DFT results

compound  space group  case  method  remark  result
the gas-phase reaction TeH(NMe2) → TeH2 + MeN=CH2  -  -  CCSD(T)//PBE0-D3(BJ)  not checked against measurements  reaction enthalpy change, ΔH_rxn (298 K) 38.8 kJ mol⁻¹
gaseous MoCl3⁻  -  quintet, anion of: molybdenum trichloride  ωB97X-D3(BJ)  -  vibrational wavenumber in the harmonic approximation (mode 2 out of 6, lowest first) 84 cm^-1; vibrational wavenumber in the harmonic approximation (mode 3 out of 6, lowest first) 87 cm^-1; vibrational wavenumber in the harmonic approximation (mode 4 out of 6, lowest first) 292 cm^-1; vibrational wavenumber in the harmonic approximation (mode 5 out of 6, lowest first) 328 cm^-1; vibrational wavenumber in the harmonic approximation (mode 6 out of 6, lowest first) 353 cm^-1
t-HfO₂ (space group P42/nmc) with 6.25% Y on cation sites, 1.56% compensating V_O and 3.12% uncompensated V_O, each per O site  -  unstressed, disorder represented by a single Hf₃₀Y₂O₆₁ quasirandom cell  r2SCAN+rVV10  the cell is held, and may deform if free  average transverse effective charge Z*_T of Y 4.00 e; average transverse effective charge Z*_T of Hf 5.13 e; average transverse effective charge Z*_T of O -2.65 e
one Nb atom on free-standing monolayer 1H-WS2 with a vacancy of one W and three of its S neighbours (cut from the upper face)  -  -  r2SCAN+rVV10  not checked against measurements; leaving the opening costs more  E_b(top→bottom) through the sheet, referenced to the landing site 0.05 eV; permeation barrier through the sheet from the lower side, relative to the adsorption site where the atom lands 0.78 eV
(2×2)-O_fcc/Ir(111) at θ_O = 0.25  -  surface Ir atom (bonded to 9 Ir, and to C of the adsorbate; 1.0 Å below the adsorbate-free surface's top heavy atom) beside reacted W(CO)6 (split into C4O4W (on Ir and O) and 2 × CO (on Ir)), surface coverage 0.98 nm⁻²  r2SCAN+rVV10  other products may be lower  shortest Ir–Ir bond 2.69 Å; longest Ir-Ir bond distance 2.87 Å; iridium–carbon bond distance to the adsorbate 2.05 Å
pair of neutral S and Kr atoms in vacuum  -  lowest-energy state found, separate α and β spatial orbitals  scalar-relativistic r2SCAN  -  net number of unpaired spins at a separation of 1.1 Å 0.00; net number of unpaired spins at a separation of 1.2 Å 0.00; net number of unpaired spins at a separation of 1.3 Å 0.00; net number of unpaired spins at a separation of 1.4 Å 0.00; net number of unpaired spins at a separation of 1.5 Å 0.00; net number of unpaired spins at a separation of 1.6 Å 0.00
clean Rh(111) surface  -  Cl atom (in AlCl2; bonded to Al, and to Rh of the surface) of reacted AlCl3 (split into AlCl2 (on Rh) and Cl (on Rh)), surface coverage 1.01 nm⁻²  r2SCAN ΔSCF on r2SCAN+rVV10 geometries  not checked against measurements; other products may be lower  chemical shift of the chlorine 2p3/2 binding energy relative to chlorine bonded to aluminum in AlCl₃ vapour, corrected by adding the work function of the adsorbate-free surface -2.74 eV; Cl 2p3/2 BE shift, initial-state part (adsorbate-free surface WF added, reference: Cl bonded to Al in gas-phase AlCl₃) 0.34 eV; final-state term of ΔBE(Cl 2p3/2) vs. Cl bonded to Al in gas-phase AlCl₃, after adding the work function Φ of the adsorbate-free surface -3.08 eV
a-GaZnO (Ga:Zn = 1:1)  -  O atom (bonded to 2 Ga and 2 Zn; 3.61 Å from the defect) at an O vacancy (charge +2; the missing O was bonded to 2 Ga and 2 Zn; nearest metals Ga at 2.5 Å, Zn at 2.6 Å, Zn at 3.0 Å, Ga at 3.1 Å and Zn at 3.1 Å)  LAK on r2SCAN geometries  such values missed their lab check; a learned potential made the glass  C_Q(¹⁷O) -3.07 MHz
hydroxylated β-Ga2O3(010), with 5.8 terminal OH and 5.8 bridging OH per nm²  -  etch step *Ga + *OH + HCl(g) → *Ga-Cl + H2O(g) (HCl turning OH into H2O), 1.37 nm² surface cell  RPBE//r2SCAN+rVV10  not checked against measurements  net energy change from isolated reactants to isolated products -0.49 eV; ΔE_r for the most favorable site identified (isolated reactants → isolated products) -0.54 eV; reaction energy ΔE_r (free reactants to adsorbed products, desorption excluded) -0.62 eV; desorption energy of the gas-phase product 0.13 eV
bare NiSi(010), in the setting Pnma, whose b is the shortest axis  -  Mo atom (bonded to 2 O and 2 Cl, and to 2 Si and 2 Ni of the surface) of intact adsorbed MoO2Cl2, coverage 0.89 per nm²  r2SCAN+rVV10  the thin slab distorts; the surface is metastable, as it has a lower form  minimum Mo–Ni bond distance to the substrate 2.62 Å; maximum bond length r_max(Mo–Ni_surf) 2.95 Å; perpendicular height above the outermost heavy atom of the adsorbate-free substrate 1.4 Å
the 180° domain wall on (10-10) in wurtzite Al0.417In0.583N  -  the zigzag inversion boundary IDB*, one random arrangement of 216 sites  r2SCAN+rVV10  not checked against measurements  domain wall energy 263 mJ/m²
niobium arsenide (NbAs)  #109  free-standing wire, 0.61 nm across and running along [110],, Nb₄As₄ per period, 8 atoms in total  PBEsol on rescaled r2SCAN geometries  not checked against measurements; partly reconstructed from the ideal cut  formation energy per atom relative to the parent bulk crystal at 0 K 0.823 eV atom⁻¹; excess energy normalized by the nominal surface area at 0 K 1.15 J/m²
Si-terminated NiSi₂(111) with H at the transition state for inward diffusion  -  the most weakly bound atom of an adsorbed layer of 9.8 H atoms/nm² (5 per cell), with the others left on the surface, between its most stable site up to 2.58 Å deep and that 2.58 to 5.16 Å deep  rev-vdW-DF2  -  Δr_max of the host atoms (due to all H in the cell) 0.32 Å; substrate deformation energy per supercell caused by all its H atoms 0.95 eV
As in place of one Co atom 2.1 Å below the Al/Co-terminated CoAl(110) surface  -  -  r2SCAN+rVV10 on rescaled rev-vdW-DF2 geometries  the same calculation in rev-vdW-DF2 missed its lab check on pure metals; the slab may have a lower magnetic state; metastable, as a structure with a displaced host atom lies over 1 eV lower  As-for-Co substitutional energy with μ(As) = E(AsH₃, gas) − (3/2)E(H₂, gas) and μ(Co) = E(FM bulk Co) per atom 1.44 eV; energy of the impurity at this site relative to the same kind of site 4.1 Å deep (negative means more stable here) -1.22 eV
indium phosphide (InP)  -  antimony at the indium position  G0W0 from r2SCAN + r2SCAN+rVV10 relaxation energies  not converged with the cell's size; not checked against measurements  (+2/+1) defect level above the top of the valence band 0.81 eV; (+1/0) defect level above the top of the valence band 1.18 eV
gaseous MoO(acac)2(OH)2  -  acac: acetylacetonate  ωB97X-D3(BJ)  -  μ_tot 4.90 D